{"compound": "orthorhombic In8CoY2", "space_group": "#65", "system": "hafnium atom occupying an yttrium lattice site, 1 in 6", "method": "HSE06", "density of states within about 0.4 eV of the Fermi level [states/eV per atom]": 0.329}
{"compound": "Sn3PbSe2Te2", "space_group": "Fmm2", "method": "r2SCAN", "mean distance from Sn to its 6 nearest neighbours [Å]": 3.164}